DFT results

DFT (r2SCAN) gives SbSc2Te [No. 194] a formation energy of -1.29 eV per atom.